DFT results

[hybrid DFT (HSE06)] wurtzite CdSe (P63mc), Pt on Cd's site: nearest-neighbour distance dNN of Pt (neighbour: Se), charge +1 = 2.49 Å, off-center distance of the Pt dopant, charge state +1 = 0.03 Å, nearest-neighbour distance dNN of Pt (neighbour: Se), charge -1 = 2.45 Å, off-center distance of the Pt dopant, charge state -1 = 0.44 Å